Computed values

formula; case; method; remark; shortest pseudocubic lattice parameter [Å]; middle pseudocubic lattice parameter [Å]; largest pseudocubic lattice parameter [Å]
tetragonal (P42/nmc) ZrO2 with Se on 6.25% of the anion sites; stress-free, Zr32O60Se4 cell; DFT-r2SCAN; "not checked against measurements; the tetragonal cell is distorted, and is tetragonal only on average"; 5.192; 5.217; 5.391
m-ZrO2 (space group P21/c) with substitutional La at 6.25% of cation sites and F at 3.12% of anion sites; stress-free, one quasi-random Zr30La2O62F2 cell; DFT-HSE06; not checked against measurements; 5.201; 5.231; 5.363
polar orthorhombic (Pca21) Hf0.5Zr0.5O2 with Si on 6.25% of the cation sites; clamped to the polar phase's (001) plane at -2% biaxial strain, in its own lowest orientation, one quasi-random Hf15Zr15Si2O64 cell; DFT-r2SCAN; not checked against measurements; 4.934; 5.108; 5.213
polar orthorhombic Hf0.5Zr0.5O2 (space group 29) with cation-site Al at 6.25% and compensating O vacancies on 1.56% of the O sublattice; clamped to the polar phase's (001) plane at -2% biaxial strain, in its own lowest orientation, one quasi-random Hf15Zr15Al2O63 cell; DFT-r2SCAN; not checked against measurements; 4.929; 5.155; 5.277
tetragonal (P42/nmc) HfO2:Sr with Sr at a cation-site fraction of 6.25% and compensating V_O at an O-site fraction of 3.12%; stress-free, one quasi-random Hf30Sr2O62 cell; DFT-r2SCAN; "not checked against measurements; the tetragonal cell is distorted, and is tetragonal only on average"; 5.103; 5.121; 5.171
La/Nb co-doped tetragonal ZrO2 (P42/nmc) with 12.5% La and 12.5% Nb on the cation sites; stress-free, one quasi-random Zr24La4Nb4O64 cell; DFT-r2SCAN; not checked against measurements; 5.173; 5.183; 5.268
monoclinic (P21/c) HfO2 with Al on 6.25% of the cation sites and compensating vacancies on 1.56% of the O sites; clamped to the polar phase's (111) plane at -1% biaxial strain, in its own lowest orientation, one quasi-random Hf30Al2O63 cell; DFT (LDA); "not checked against measurements; the monoclinic phase is strongly distorted"; 4.987; 5.071; 5.269
tetragonal (P42/nmc) ZrO2:Mn with Mn at a cation-site fraction of 6.25% and compensating V_O at an O-site fraction of 3.12%; stress-free, one quasi-random Zr30Mn2O62 cell; DFT-HSE06; not checked against measurements; 5.082; 5.083; 5.172
antipolar Pbca phase of Hf0.5Zr0.5O2; clamped to the polar phase's (001) plane at -2% biaxial strain, in its own lowest orientation, one quasi-random Hf16Zr16O64 cell; DFT-r2SCAN; not checked against measurements; 4.950; 5.161; 5.255
niobium- and nitrogen-doped tetragonal Hf0.5Zr0.5O2 (space group P42/nmc) with Nb on 6.25% of the cation sites and N on 3.12% of the anion sites; stress-free, one quasi-random Hf15Zr15Nb2O62N2 cell; DFT-PBEsol; not checked against measurements; 5.056; 5.057; 5.183
antipolar o-HfO2 (Pbca) with 6.25% of cation sites occupied by Y and 6.25% by Ta; stress-free, one quasi-random Hf28Y2Ta2O64 cell; DFT (LDA); not checked against measurements; 4.961; 5.012; 5.182
tetragonal (P42/nmc) Hf0.5Zr0.5O2 with Dy on 12.5% of the cation sites and compensating vacancies on 3.12% of the O sites; stress-free, one quasi-random Hf14Zr14Dy4O62 cell; DFT-HSE06; "not checked against measurements; the tetragonal cell is distorted, and is tetragonal only on average; nearer to cubic than to tetragonal"; 5.122; 5.134; 5.137
Ga/Nb co-doped tetragonal ZrO2 (P42/nmc) with 12.5% Ga and 12.5% Nb on the cation sites; stress-free, one quasi-random Zr24Ga4Nb4O64 cell; DFT-PBEsol; "not checked against measurements; the tetragonal cell is distorted, and is tetragonal only on average"; 5.028; 5.031; 5.227
tetragonal (P42/nmc) ZrO2 with Ge on 12.5% of the cation sites, with the dopants filling adjacent cation planes in turn, normal to the polar phase's c axis; stress-free, Zr28Ge4O64 cell; DFT (LDA); not checked against measurements; 4.979; 5.037; 5.100
Yb-doped m-ZrO2 (P21/c), 12.5 cat% Yb, with 3.12% compensating O vacancies; stress-free, one quasi-random Zr28Yb4O62 cell; DFT-r2SCAN; not checked against measurements; 5.192; 5.245; 5.336
Ba-doped m-Hf0.5Zr0.5O2 (P21/c), 3.12 cat% Ba, with 1.56% compensating O vacancies; clamped to the polar phase's (001) plane at -2% biaxial strain, in its own lowest orientation, one quasi-random Zr16Hf15BaO63 cell; DFT-r2SCAN; not checked against measurements; 4.953; 5.183; 5.385
monoclinic (P21/c) Hf0.5Zr0.5O2 with Ga on 6.25% of the cation sites and compensating vacancies on 1.56% of the O sites; clamped to the polar phase's (001) plane at +1% biaxial strain, in its own lowest orientation, one quasi-random Hf15Zr15Ga2O63 cell; r²SCAN+rVV10; not checked against measurements; 5.077; 5.162; 5.296
tetragonal (P42/nmc) ZrO2:Y with Y at a cation-site fraction of 6.25% and compensating V_O at an O-site fraction of 1.56%; clamped to the polar phase's (001) plane at -1% biaxial strain, in its own lowest orientation, one quasi-random Zr30Y2O63 cell; r²SCAN+rVV10; not checked against measurements; 5.026; 5.115; 5.228
tetragonal ZrO2:Ge (P42/nmc, Ge at 6.25% of cations); clamped to the polar phase's (111) plane at +1% biaxial strain, in its own lowest orientation, one quasi-random Zr30Ge2O64 cell; DFT (LDA); not checked against measurements; 5.032; 5.050; 5.150
m-ZrO2 (space group P21/c) with substitutional Ga at 12.5% of cation sites and F at 6.25% of anion sites; stress-free, one quasi-random Zr28Ga4O60F4 cell; r²SCAN+rVV10; not checked against measurements; 5.121; 5.139; 5.353
antipolar orthorhombic (Pbca) ZrO2 with Ba on 9.38% of the cation sites and compensating vacancies on 4.69% of the O sites; stress-free, one quasi-random Zr29Ba3O61 cell; DFT-r2SCAN; not checked against measurements; 5.086; 5.211; 5.308
baddeleyite-type (P21/c) ZrO2 with Ge substituting 3.12% of the cations and uncompensated vacancies on 3.12% of the O sites; stress-free, one quasi-random Zr31GeO62 cell; r²SCAN+rVV10; not checked against measurements; 5.127; 5.223; 5.309
monoclinic (P21/c) ZrO2 with Al on 6.25% of the cation sites and compensating vacancies on 1.56% of the O sites; clamped to the polar phase's (111) plane at +3% biaxial strain, in its own lowest orientation, one quasi-random Zr30Al2O63 cell; DFT-PBEsol; not checked against measurements; 4.983; 5.142; 5.311
antipolar o-HfO2 (Pbca) with 12.5% of cation sites occupied by La and 12.5% by Nb; stress-free, one quasi-random Hf24La4Nb4O64 cell; DFT-PBEsol; not checked against measurements; 5.060; 5.114; 5.260